DFT results

A neutral sulfur-on-tin antisite (site 1 of 4) in ordered SnS$_{1.75}$Te$_{0.25}$ [Pm] (relative to the pure elements, supercell of 24 atoms) was studied in PET-OMAD-S (machine-learned potential) (remark: doubtful: it includes the strain energy of another functional's geometry), where its defect formation enthalpy ΔH$_f$ equals 2.39 eV.